First-principles data

According to r2SCAN, Ca6SnO8 in Fm-3m has an E_f of -3.01 eV/atom.
At the PBEsol level, LaAgOSe in P4/nmm (-1% uniaxial deformation along [001]) shows a strain energy of 0.355 meV/atom and a uniaxial tensile stress (negative in compression) of -0.588 GPa.
At the LDA level, Si5C in P3m1 (remark: without LO-TO splitting) shows a top zone-centre optical mode of 737 cm-1.
At the r2SCAN+rVV10 level, Ge3SiC4 in P-6m2 shows a mean atomic volume of 15.1 Å³ per atom.
According to TPSSh, CsNaAg2Se2 in P-3m1 has a calculated lowest direct band-gap energy E_dir of 0.875 eV.
At the rigid-ion Morse (force field) level, SrMgO2 in P3121 shows a K0 of 78 GPa.
According to optB88-vdW, Lu4S in R-3m (remark: doubtful: the cell isn't fully relaxed) has an E_f of -0.79 eV/atom.
According to OFR2, Ta2MnVPt4 in Cmmm (remark: doubtful: it includes the strain energy of another functional's geometry) has an E_f of -0.61 eV/atom.
According to PBEsol, CdInGaSe2Te2 in C2 (-1.2% uniaxial deformation along [001]) has a strain energy of 0.381 meV/atom and a uniaxial tensile stress (negative in compression) of -0.334 GPa.
At the HSE06 level, Ga2BP3 in Cmc21 (+1.5% uniaxial deformation along [010]) shows a calculated lowest direct band-gap energy E_dir of 2.109 eV.
At the r2SCAN level, AgInSe2O8 in C2/m shows an electron effective mass m* of 0.41 m_0.
According to r2SCAN+SOC, Mo4MgGeC2 in P-6m2 has a calculated band-gap energy of 0.00 eV.